Computed values

| Crystal | Space group | System | Method | Remark | Result |
|---|---|---|---|---|---|
| ZnSe | Imm2, orthorhombic | substitutional P impurity at the Se site (P_Se), under -0.75% of biaxial strain in the (110) plane, 1 in 16 | PET-MAD-S 1.6 (machine-learned potential) | - | substitutional energy 1.6 eV |
| CaBe2CS (11-20) | P3m1, trigonal | 5.1 Å film | WC | doubtful: it includes the strain energy of another functional's geometry | surface energy σ 1.1 J/m^2 |